Simulation summary

## RbSbF3Br (space group P-1), (010) surface, 20.4 Å film
GGA-PBEsol results
ionization potential: 6.0 eV

## GaTi4C2S (space group P-6m2), (11-20) facet, 7.8 Å thick film
GGA-PBEsol results
work function φ: 3.4 eV

## Ca2AuGa (space group P4/mmm)
GGA-PBEsol results
remark: without LO-TO splitting
highest Γ-point phonon frequency: 198 cm⁻¹

## CdHg3SeTe3 (space group Amm2), neutral Se interstitial, 32-atom cell, from the pure elements
GGA-PBEsol results
energy of formation: 1.1 eV

## Sb2SeTe2, free-standing 2D crystal
HISS results
computed widest gap in the density of states around EF: 1.043 eV
computed electronic gap between occupied and empty levels: 1.043 eV

## Zr4Sr4O11 (space group P1)
LC-ωPBE results
remark: doubtful
computed widest gap in the density of states around EF: 6.237 eV

## MoZrN2 (space group Pnma), (0 1 0) facet, 6.1 Å thick film
r2SCAN+SOC results
density of states within about 0.2 eV of the Fermi energy: 0.437 states/eV per atom

## AuScBaS3 (space group Cmcm)
HSE results
computed widest gap in the density of states around EF: 2.215 eV
computed electronic gap between occupied and empty levels: 2.215 eV

## Cu5Ni6Ta (space group P2/m), (0 0 1) facet, 18.4 Å thick film
GGA-PBEsol results
computed Eg: 0.0 eV

## ZnCd4S4Se (space group Cm), neutral missing S atom (site 3 of 4), periodic cell with 30 atoms
r²SCAN results
mean outward relaxation of the nearest neighbours around the defect: -0.312 Å
largest displacement of a host atom: 0.491 Å

## Cu2Au3Zr3 (space group P-62m), Sc replacing Zr, 1 out of 9
r²SCAN results
density of states within about 0.4 eV of the Fermi energy: 0.812 states/eV per atom

## IrCaP, (100) thin film, roughly 8 angstroms thick, using the ordered phase's crystallographic axes, outermost calcium atoms replaced by lanthanum
HSE results
computed Eg: 0.0 eV